{"compound": "orthorhombic Ta3Nb5Au2", "space_group": "Amm2", "system": "at 2 GPa", "method": "r2SCAN", "cell length a [angstrom]": 3.457, "cell length b [angstrom]": 4.415, "cell parameter along the c axis [angstrom]": 23.08, "density ρ [g/cm³]": 13.21, "mean nearest-neighbour distance [angstrom]": 2.804, "shortest Nb nearest-neighbour distance [angstrom]": 2.804}
{"compound": "BeCN2", "space_group": "I-4m2", "system": "+2% uniaxial strain along [001]", "method": "r2SCAN", "cell length a [angstrom]": 2.952, "cell parameter along the c axis [angstrom]": 8.759, "density ρ [g/cm³]": 2.133, "mean nearest-neighbour distance [angstrom]": 1.361, "shortest C nearest-neighbour distance [angstrom]": 1.226, "maximum distance from C to its first-shell neighbors [angstrom]": 1.226}
{"compound": "monoclinic CdSnAsSb", "space_group": "Cm", "method": "r2SCAN", "cell length a [angstrom]": 7.752, "cell length b [angstrom]": 4.476, "cell parameter along the c axis [angstrom]": 7.745, "density ρ [g/cm³]": 5.608, "mean nearest-neighbour distance [angstrom]": 2.662, "average bond length from As to its 4 closest atoms [angstrom]": 2.613}
{"compound": "chalcopyrite BeSiN2", "space_group": "I-42d", "method": "r2SCAN", "cell length a [angstrom]": 4.054, "cell parameter along the c axis [angstrom]": 8.120, "density ρ [g/cm³]": 3.242, "mean nearest-neighbour distance [angstrom]": 1.749, "shortest Si nearest-neighbour distance [angstrom]": 1.742, "maximum distance from Si to its first-shell neighbors [angstrom]": 1.742, "experiment": "BeSiN2 (wurtzite, P63mc): density 3.24 g/cm³ (calculated from lattice parameters, X-ray)"}
{"compound": "ZrTeS4", "space_group": "P2/m", "method": "r²SCAN+D3(BJ)", "cell length a [angstrom]": 5.834, "cell length b [angstrom]": 3.724, "cell parameter along the c axis [angstrom]": 6.563, "density ρ [g/cm³]": 4.043, "mean nearest-neighbour distance [angstrom]": 2.587, "β (conventional cell) [degrees]": 90.52}
{"compound": "tetragonal PdCu2In", "space_group": "P4/mmm", "method": "r2SCAN", "cell length a [angstrom]": 3.899, "cell parameter along the c axis [angstrom]": 3.828, "density ρ [g/cm³]": 9.938, "mean nearest-neighbour distance [angstrom]": 2.732}
{"compound": "orthorhombic GaAl2P3", "space_group": "Imm2", "system": "+3% biaxial strain in the (001) plane", "method": "PBEsol", "cell length a [angstrom]": 3.978, "cell length b [angstrom]": 11.93, "cell parameter along the c axis [angstrom]": 5.290, "density ρ [g/cm³]": 2.865, "mean nearest-neighbour distance [angstrom]": 2.387, "shortest Al nearest-neighbour distance [angstrom]": 2.388}
{"compound": "tetragonal ScAlN2", "space_group": "P4/mmm", "method": "r2SCAN", "cell length a [angstrom]": 3.049, "cell parameter along the c axis [angstrom]": 4.324, "density ρ [g/cm³]": 4.127, "mean nearest-neighbour distance [angstrom]": 2.156, "shortest Al nearest-neighbour distance [angstrom]": 2.156, "maximum distance from Al to its first-shell neighbors [angstrom]": 2.162}